Relaxed structures from a DFT study of the reaction SiH3CH3(g) → SiH2CH3* + H* (dissociative adsorption) at two neighbouring atoms of a step's edge (bare C and bare C) on otherwise H-covered 4H-SiC(0001) with bilayer steps

They can include metastable forms and reference structures, such as a clean host or a free molecule. Learned potentials proposed many of the starting structures, and made any amorphous part.

A slab (C81H68Si81, net moment 2 μB), relaxed in r2SCAN+rVV10 with the first 96 atoms held:
230
Lattice="12.2996 0 0 0 21.3035 0 0 0 22.5" pbc="T T F"
H 0 1.775 6
H 3.075 1.775 6
H 6.15 1.775 6
H 9.225 1.775 6
H 1.537 4.438 6
H 4.612 4.438 6
H 7.687 4.438 6
H 10.762 4.438 6
H 0 7.101 6
H 3.075 7.101 6
H 6.15 7.101 6
H 9.225 7.101 6
H 1.537 9.764 6
H 4.612 9.764 6
H 7.687 9.764 6
H 10.762 9.764 6
H 0 12.427 6
H 3.075 12.427 6
H 6.15 12.427 6
H 9.225 12.427 6
H 1.537 15.09 6
H 4.612 15.09 6
H 7.687 15.09 6
H 10.762 15.09 6
H 0 17.753 6
H 3.075 17.753 6
H 6.15 17.753 6
H 9.225 17.753 6
H 1.537 20.416 6
H 4.612 20.416 6
H 7.687 20.416 6
H 10.762 20.416 6
C 0 1.775 7.08
C 3.075 1.775 7.08
C 6.15 1.775 7.08
C 9.225 1.775 7.08
C 1.537 4.438 7.08
C 4.612 4.438 7.08
C 7.687 4.438 7.08
C 10.762 4.438 7.08
C 0 7.101 7.08
C 3.075 7.101 7.08
C 6.15 7.101 7.08
C 9.225 7.101 7.08
C 1.537 9.764 7.08
C 4.612 9.764 7.08
C 7.687 9.764 7.08
C 10.762 9.764 7.08
C 0 12.427 7.08
C 3.075 12.427 7.08
C 6.15 12.427 7.08
C 9.225 12.427 7.08
C 1.537 15.09 7.08
C 4.612 15.09 7.08
C 7.687 15.09 7.08
C 10.762 15.09 7.08
C 0 17.753 7.08
C 3.075 17.753 7.08
C 6.15 17.753 7.08
C 9.225 17.753 7.08
C 1.537 20.416 7.08
C 4.612 20.416 7.08
C 7.687 20.416 7.08
C 10.762 20.416 7.08
Si 0 0 7.707
Si 3.075 0 7.707
Si 6.15 0 7.707
Si 9.225 0 7.707
Si 1.537 2.663 7.707
Si 4.612 2.663 7.707
Si 7.687 2.663 7.707
Si 10.762 2.663 7.707
Si 0 5.326 7.707
Si 3.075 5.326 7.707
Si 6.15 5.326 7.707
Si 9.225 5.326 7.707
Si 1.537 7.989 7.707
Si 4.612 7.989 7.707
Si 7.687 7.989 7.707
Si 10.762 7.989 7.707
Si 0 10.652 7.707
Si 3.075 10.652 7.707
Si 6.15 10.652 7.707
Si 9.225 10.652 7.707
Si 1.537 13.315 7.707
Si 4.612 13.315 7.707
Si 7.687 13.315 7.707
Si 10.762 13.315 7.707
Si 0 15.978 7.707
Si 3.075 15.978 7.707
Si 6.15 15.978 7.707
Si 9.225 15.978 7.707
Si 1.537 18.641 7.707
Si 4.612 18.641 7.707
Si 7.687 18.641 7.707
Si 10.762 18.641 7.707
C 0 0.006 9.546
C 3.075 0.006 9.546
C 6.15 0.007 9.546
C 9.225 0.006 9.546
C 1.538 2.65 9.578
C 10.762 2.65 9.579
C 4.612 2.65 9.579
C 7.687 2.651 9.579
C 0 5.298 9.602
C 3.075 5.298 9.603
C 6.15 5.298 9.603
C 9.225 5.298 9.603
C 1.538 7.969 9.604
C 4.613 7.963 9.6
C 7.687 7.963 9.599
C 10.762 7.969 9.604
C 0 10.645 9.609
C 3.073 10.646 9.606
C 6.15 10.647 9.604
C 9.227 10.646 9.606
C 1.538 13.321 9.595
C 4.612 13.32 9.596
C 7.686 13.32 9.596
C 10.761 13.32 9.597
C 0 15.994 9.6
C 3.075 15.994 9.6
C 6.15 15.994 9.6
C 9.224 15.994 9.6
C 1.538 18.677 9.649
C 4.612 18.677 9.649
C 7.687 18.677 9.649
C 10.762 18.677 9.649
Si 0 1.756 10.172
Si 3.075 1.756 10.172
Si 6.15 1.757 10.172
Si 9.225 1.757 10.172
Si 1.537 4.401 10.231
Si 4.612 4.401 10.232
Si 7.688 4.402 10.232
Si 10.763 4.401 10.231
Si 0 7.067 10.235
Si 3.074 7.068 10.238
Si 6.15 7.068 10.24
Si 9.226 7.068 10.238
Si 1.538 9.746 10.245
Si 10.763 9.746 10.245
Si 4.613 9.755 10.233
Si 7.687 9.754 10.23
Si 0 12.43 10.207
Si 3.075 12.428 10.211
Si 6.149 12.428 10.213
Si 9.223 12.428 10.211
Si 1.538 15.1 10.214
Si 4.612 15.099 10.215
Si 7.687 15.1 10.214
Si 10.762 15.1 10.214
Si 0 17.771 10.244
Si 3.075 17.771 10.245
Si 6.15 17.771 10.245
Si 9.225 17.771 10.244
Si 1.538 20.496 10.257
Si 4.613 20.496 10.257
Si 7.687 20.497 10.257
Si 10.762 20.496 10.257
H 3.073 12.449 11.7
H 6.149 12.442 11.702
H 9.217 12.449 11.703
H 0.001 12.464 11.699
H 1.538 15.092 11.705
H 4.613 15.092 11.706
H 7.686 15.092 11.705
H 10.761 15.093 11.705
H 0 17.736 11.736
H 3.075 17.736 11.736
H 6.15 17.735 11.736
H 9.224 17.735 11.736
C 0 1.586 12.048
C 3.075 1.587 12.048
C 6.15 1.589 12.048
C 9.225 1.587 12.048
C 1.537 4.292 12.118
C 4.611 4.294 12.119
C 7.689 4.294 12.119
C 10.764 4.292 12.118
C 0.001 6.994 12.123
C 3.068 6.989 12.127
C 6.15 6.981 12.131
C 9.232 6.989 12.129
C 4.61 9.506 12.065
C 7.692 9.503 12.059
C 1.534 9.644 12.122
C 10.768 9.644 12.121
Si 1.538 0.518 12.346
Si 4.613 0.519 12.347
Si 7.687 0.52 12.347
Si 10.762 0.518 12.346
H 1.53 10.659 12.544
H 10.773 10.659 12.542
Si 0 3.36 12.72
Si 3.074 3.362 12.72
Si 6.15 3.364 12.721
Si 9.226 3.362 12.72
Si 1.533 6.083 12.739
Si 4.606 6.084 12.743
Si 7.694 6.084 12.743
Si 10.769 6.082 12.739
Si 0.001 8.771 12.752
Si 3.063 8.78 12.765
Si 6.152 8.787 12.772
Si 9.238 8.781 12.761
H 7.228 11.525 13.737
H 1.538 21.2 13.698
H 4.613 21.203 13.698
H 7.687 21.204 13.699
H 10.763 21.202 13.698
H 4.381 12.666 13.783
H 0 3.348 14.21
H 3.073 3.35 14.211
H 6.15 3.352 14.211
H 9.227 3.35 14.211
H 1.529 6.089 14.23
H 4.604 6.09 14.234
H 7.696 6.09 14.235
H 10.773 6.089 14.231
H 0 8.771 14.243
H 3.078 8.779 14.253
H 6.161 8.794 14.259
H 9.218 8.793 14.25
H 7.344 13.189 14.309
C 6.998 12.188 14.575
Si 5.168 12.202 14.955
H 4.688 10.845 15.321
H 7.57 11.847 15.441
H 4.883 13.116 16.091

A slab (C81H68Si81, net moment 2 μB), relaxed in r2SCAN+rVV10 with the first 96 atoms held:
230
Lattice="12.2996 0 0 0 21.3035 0 0 0 22.5" pbc="T T F"
H 0 1.775 6
H 3.075 1.775 6
H 6.15 1.775 6
H 9.225 1.775 6
H 1.537 4.438 6
H 4.612 4.438 6
H 7.687 4.438 6
H 10.762 4.438 6
H 0 7.101 6
H 3.075 7.101 6
H 6.15 7.101 6
H 9.225 7.101 6
H 1.537 9.764 6
H 4.612 9.764 6
H 7.687 9.764 6
H 10.762 9.764 6
H 0 12.427 6
H 3.075 12.427 6
H 6.15 12.427 6
H 9.225 12.427 6
H 1.537 15.09 6
H 4.612 15.09 6
H 7.687 15.09 6
H 10.762 15.09 6
H 0 17.753 6
H 3.075 17.753 6
H 6.15 17.753 6
H 9.225 17.753 6
H 1.537 20.416 6
H 4.612 20.416 6
H 7.687 20.416 6
H 10.762 20.416 6
C 0 1.775 7.08
C 3.075 1.775 7.08
C 6.15 1.775 7.08
C 9.225 1.775 7.08
C 1.537 4.438 7.08
C 4.612 4.438 7.08
C 7.687 4.438 7.08
C 10.762 4.438 7.08
C 0 7.101 7.08
C 3.075 7.101 7.08
C 6.15 7.101 7.08
C 9.225 7.101 7.08
C 1.537 9.764 7.08
C 4.612 9.764 7.08
C 7.687 9.764 7.08
C 10.762 9.764 7.08
C 0 12.427 7.08
C 3.075 12.427 7.08
C 6.15 12.427 7.08
C 9.225 12.427 7.08
C 1.537 15.09 7.08
C 4.612 15.09 7.08
C 7.687 15.09 7.08
C 10.762 15.09 7.08
C 0 17.753 7.08
C 3.075 17.753 7.08
C 6.15 17.753 7.08
C 9.225 17.753 7.08
C 1.537 20.416 7.08
C 4.612 20.416 7.08
C 7.687 20.416 7.08
C 10.762 20.416 7.08
Si 0 0 7.707
Si 3.075 0 7.707
Si 6.15 0 7.707
Si 9.225 0 7.707
Si 1.537 2.663 7.707
Si 4.612 2.663 7.707
Si 7.687 2.663 7.707
Si 10.762 2.663 7.707
Si 0 5.326 7.707
Si 3.075 5.326 7.707
Si 6.15 5.326 7.707
Si 9.225 5.326 7.707
Si 1.537 7.989 7.707
Si 4.612 7.989 7.707
Si 7.687 7.989 7.707
Si 10.762 7.989 7.707
Si 0 10.652 7.707
Si 3.075 10.652 7.707
Si 6.15 10.652 7.707
Si 9.225 10.652 7.707
Si 1.537 13.315 7.707
Si 4.612 13.315 7.707
Si 7.687 13.315 7.707
Si 10.762 13.315 7.707
Si 0 15.978 7.707
Si 3.075 15.978 7.707
Si 6.15 15.978 7.707
Si 9.225 15.978 7.707
Si 1.537 18.641 7.707
Si 4.612 18.641 7.707
Si 7.687 18.641 7.707
Si 10.762 18.641 7.707
C 0 0.006 9.546
C 3.075 0.007 9.546
C 6.15 0.007 9.546
C 9.225 0.007 9.546
C 1.537 2.65 9.578
C 10.762 2.65 9.579
C 4.612 2.651 9.579
C 7.688 2.651 9.579
C 0 5.298 9.602
C 3.074 5.298 9.603
C 6.15 5.299 9.604
C 9.225 5.298 9.603
C 1.538 7.969 9.604
C 4.612 7.963 9.599
C 7.687 7.963 9.599
C 10.762 7.969 9.604
C 0 10.645 9.608
C 3.073 10.646 9.606
C 6.15 10.647 9.604
C 9.227 10.646 9.606
C 1.538 13.32 9.595
C 4.613 13.32 9.597
C 7.686 13.32 9.597
C 10.761 13.32 9.596
C 0 15.994 9.601
C 3.075 15.994 9.6
C 6.15 15.994 9.6
C 9.225 15.994 9.6
C 1.538 18.677 9.649
C 4.612 18.677 9.65
C 7.687 18.677 9.649
C 10.762 18.677 9.649
Si 0 1.756 10.172
Si 3.075 1.757 10.172
Si 6.15 1.757 10.172
Si 9.225 1.757 10.172
Si 1.537 4.401 10.231
Si 4.612 4.402 10.232
Si 7.688 4.402 10.232
Si 10.763 4.401 10.231
Si 0 7.067 10.235
Si 3.074 7.067 10.238
Si 6.15 7.069 10.242
Si 9.226 7.068 10.238
Si 1.538 9.745 10.243
Si 10.762 9.746 10.244
Si 4.613 9.753 10.23
Si 7.687 9.754 10.231
Si 0 12.429 10.204
Si 3.076 12.428 10.208
Si 6.149 12.427 10.217
Si 9.223 12.428 10.212
Si 1.538 15.1 10.214
Si 4.613 15.1 10.216
Si 7.687 15.1 10.215
Si 10.762 15.1 10.214
Si 0 17.771 10.245
Si 3.075 17.771 10.245
Si 6.15 17.771 10.245
Si 9.225 17.771 10.245
Si 1.538 20.496 10.257
Si 4.613 20.497 10.257
Si 7.687 20.497 10.257
Si 10.762 20.496 10.257
H 6.149 12.438 11.709
H 9.22 12.449 11.703
H 3.075 12.452 11.699
H 12.298 12.462 11.697
H 1.539 15.09 11.705
H 4.612 15.095 11.705
H 7.687 15.095 11.705
H 10.763 15.092 11.705
H 0 17.736 11.736
H 3.075 17.735 11.736
H 6.15 17.735 11.736
H 9.225 17.736 11.736
C 0 1.586 12.048
C 3.075 1.587 12.048
C 6.15 1.589 12.048
C 9.225 1.587 12.048
C 1.536 4.292 12.118
C 4.611 4.295 12.12
C 7.689 4.295 12.12
C 10.764 4.292 12.118
C 0.001 6.994 12.123
C 3.067 6.989 12.128
C 6.15 6.985 12.134
C 9.233 6.989 12.128
C 4.608 9.503 12.059
C 7.692 9.505 12.062
C 1.534 9.643 12.118
C 10.768 9.644 12.121
Si 1.538 0.518 12.347
Si 4.613 0.52 12.347
Si 7.687 0.52 12.347
Si 10.762 0.518 12.347
H 1.53 10.658 12.538
H 10.773 10.659 12.542
Si 0 3.36 12.72
Si 3.074 3.363 12.72
Si 6.15 3.365 12.721
Si 9.226 3.363 12.72
Si 1.532 6.082 12.739
Si 4.606 6.086 12.743
Si 7.693 6.086 12.744
Si 10.769 6.082 12.739
Si 0.002 8.772 12.75
Si 3.063 8.781 12.76
Si 6.149 8.794 12.773
Si 9.239 8.781 12.761
H 1.457 12.746 13.699
H 1.538 21.201 13.698
H 4.613 21.203 13.699
H 7.687 21.203 13.699
H 10.762 21.201 13.698
H 4.273 11.466 13.865
H 0 3.348 14.21
H 3.073 3.35 14.211
H 9.227 3.35 14.211
H 6.15 3.352 14.211
H 1.528 6.088 14.23
H 4.603 6.09 14.235
H 7.698 6.09 14.235
H 10.772 6.089 14.23
H 0.004 8.776 14.242
H 3.075 8.789 14.25
H 6.147 8.806 14.26
H 9.224 8.788 14.25
H 4.215 13.836 14.267
C 1.831 12.491 14.693
Si 3.7 12.526 14.739
H 1.45 11.504 14.965
H 1.417 13.215 15.397
H 4.188 12.292 16.123

A slab (C81H68Si81, net moment 2 μB), relaxed in r2SCAN+rVV10 with the first 96 atoms held:
230
Lattice="12.2996 0 0 0 21.3035 0 0 0 22.5" pbc="T T F"
H 0 1.775 6
H 3.075 1.775 6
H 6.15 1.775 6
H 9.225 1.775 6
H 1.537 4.438 6
H 4.612 4.438 6
H 7.687 4.438 6
H 10.762 4.438 6
H 0 7.101 6
H 3.075 7.101 6
H 6.15 7.101 6
H 9.225 7.101 6
H 1.537 9.764 6
H 4.612 9.764 6
H 7.687 9.764 6
H 10.762 9.764 6
H 0 12.427 6
H 3.075 12.427 6
H 6.15 12.427 6
H 9.225 12.427 6
H 1.537 15.09 6
H 4.612 15.09 6
H 7.687 15.09 6
H 10.762 15.09 6
H 0 17.753 6
H 3.075 17.753 6
H 6.15 17.753 6
H 9.225 17.753 6
H 1.537 20.416 6
H 4.612 20.416 6
H 7.687 20.416 6
H 10.762 20.416 6
C 0 1.775 7.08
C 3.075 1.775 7.08
C 6.15 1.775 7.08
C 9.225 1.775 7.08
C 1.537 4.438 7.08
C 4.612 4.438 7.08
C 7.687 4.438 7.08
C 10.762 4.438 7.08
C 0 7.101 7.08
C 3.075 7.101 7.08
C 6.15 7.101 7.08
C 9.225 7.101 7.08
C 1.537 9.764 7.08
C 4.612 9.764 7.08
C 7.687 9.764 7.08
C 10.762 9.764 7.08
C 0 12.427 7.08
C 3.075 12.427 7.08
C 6.15 12.427 7.08
C 9.225 12.427 7.08
C 1.537 15.09 7.08
C 4.612 15.09 7.08
C 7.687 15.09 7.08
C 10.762 15.09 7.08
C 0 17.753 7.08
C 3.075 17.753 7.08
C 6.15 17.753 7.08
C 9.225 17.753 7.08
C 1.537 20.416 7.08
C 4.612 20.416 7.08
C 7.687 20.416 7.08
C 10.762 20.416 7.08
Si 0 0 7.707
Si 3.075 0 7.707
Si 6.15 0 7.707
Si 9.225 0 7.707
Si 1.537 2.663 7.707
Si 4.612 2.663 7.707
Si 7.687 2.663 7.707
Si 10.762 2.663 7.707
Si 0 5.326 7.707
Si 3.075 5.326 7.707
Si 6.15 5.326 7.707
Si 9.225 5.326 7.707
Si 1.537 7.989 7.707
Si 4.612 7.989 7.707
Si 7.687 7.989 7.707
Si 10.762 7.989 7.707
Si 0 10.652 7.707
Si 3.075 10.652 7.707
Si 6.15 10.652 7.707
Si 9.225 10.652 7.707
Si 1.537 13.315 7.707
Si 4.612 13.315 7.707
Si 7.687 13.315 7.707
Si 10.762 13.315 7.707
Si 0 15.978 7.707
Si 3.075 15.978 7.707
Si 6.15 15.978 7.707
Si 9.225 15.978 7.707
Si 1.537 18.641 7.707
Si 4.612 18.641 7.707
Si 7.687 18.641 7.707
Si 10.762 18.641 7.707
C 0 0.006 9.546
C 3.075 0.006 9.546
C 6.15 0.007 9.546
C 9.225 0.006 9.546
C 1.537 2.65 9.578
C 10.762 2.65 9.578
C 4.612 2.65 9.579
C 7.687 2.65 9.579
C 0 5.298 9.601
C 3.074 5.298 9.603
C 6.15 5.298 9.604
C 9.225 5.298 9.603
C 1.537 7.969 9.604
C 4.612 7.963 9.598
C 7.687 7.963 9.599
C 10.762 7.97 9.604
C 0 10.645 9.609
C 3.073 10.646 9.606
C 6.15 10.647 9.604
C 9.227 10.646 9.606
C 1.539 13.32 9.596
C 4.613 13.32 9.597
C 7.687 13.32 9.596
C 10.761 13.32 9.597
C 0 15.994 9.6
C 3.075 15.995 9.6
C 6.15 15.994 9.6
C 9.225 15.995 9.6
C 1.537 18.677 9.649
C 4.613 18.677 9.65
C 7.687 18.677 9.65
C 10.762 18.676 9.65
Si 0 1.756 10.172
Si 3.075 1.757 10.172
Si 6.15 1.758 10.172
Si 9.225 1.757 10.172
Si 1.537 4.401 10.231
Si 4.612 4.402 10.232
Si 7.688 4.402 10.232
Si 10.762 4.401 10.231
Si 0 7.067 10.235
Si 3.074 7.068 10.238
Si 6.15 7.069 10.241
Si 9.226 7.068 10.239
Si 1.538 9.745 10.245
Si 10.762 9.746 10.245
Si 4.612 9.753 10.231
Si 7.687 9.753 10.232
Si 0 12.429 10.207
Si 3.077 12.428 10.212
Si 6.15 12.427 10.212
Si 9.223 12.428 10.212
Si 1.537 15.1 10.214
Si 4.612 15.1 10.213
Si 7.688 15.1 10.212
Si 10.762 15.1 10.214
Si 0 17.771 10.245
Si 3.075 17.772 10.244
Si 6.15 17.771 10.245
Si 9.224 17.771 10.245
Si 1.538 20.496 10.257
Si 4.613 20.497 10.257
Si 7.687 20.497 10.257
Si 10.762 20.496 10.257
H 6.152 12.442 11.703
H 0.001 12.463 11.699
H 3.082 12.451 11.704
H 9.215 12.451 11.704
H 1.537 15.094 11.705
H 4.611 15.094 11.704
H 7.69 15.095 11.703
H 10.759 15.095 11.705
H 0 17.735 11.736
H 3.074 17.738 11.736
H 6.15 17.733 11.737
H 9.224 17.734 11.737
C 0 1.586 12.048
C 3.075 1.587 12.048
C 6.15 1.589 12.048
C 9.225 1.587 12.048
C 1.536 4.292 12.118
C 4.611 4.294 12.119
C 7.689 4.294 12.12
C 10.764 4.292 12.118
C 0 6.993 12.122
C 3.067 6.989 12.128
C 6.15 6.984 12.133
C 9.232 6.989 12.128
C 4.608 9.503 12.06
C 7.692 9.504 12.061
C 1.532 9.643 12.121
C 10.767 9.643 12.121
Si 1.538 0.518 12.347
Si 4.613 0.52 12.347
Si 7.687 0.52 12.347
Si 10.762 0.518 12.347
H 1.528 10.658 12.543
H 10.772 10.658 12.543
Si 0 3.36 12.72
Si 3.074 3.362 12.72
Si 6.15 3.365 12.721
Si 9.226 3.363 12.72
Si 1.532 6.082 12.739
Si 4.607 6.085 12.743
Si 7.693 6.086 12.743
Si 10.768 6.082 12.739
Si 0 8.771 12.752
Si 3.062 8.781 12.762
Si 6.15 8.792 12.772
Si 9.237 8.781 12.762
H 6.162 14.339 13.576
H 1.538 21.201 13.698
H 4.613 21.202 13.698
H 7.687 21.203 13.698
H 10.762 21.201 13.698
H 4.865 11.604 14.003
H 0 3.348 14.21
H 3.073 3.349 14.211
H 9.227 3.349 14.211
H 6.15 3.351 14.211
H 1.528 6.088 14.23
H 4.603 6.089 14.234
H 7.696 6.09 14.234
H 10.772 6.088 14.23
H 0 8.771 14.242
H 7.262 11.555 14.165
H 3.078 8.788 14.251
H 6.146 8.798 14.26
H 9.221 8.789 14.251
C 6.08 14.02 14.616
Si 6.031 12.159 14.744
H 5.172 14.46 15.032
H 6.934 14.426 15.161
H 5.924 11.726 16.162
